{"formula": "MgZnSiO₄", "sg": "C2/m", "case": "-3% strain applied along the [010] axis", "xc": "DFT-PBE", "volume [Å^3/atom]": 11}
{"formula": "Pd₃Ir₃GeSi₂", "sg": "P6̄", "xc": "MACE-MPA-0 (machine-learned potential)", "volume [Å^3/atom]": 15}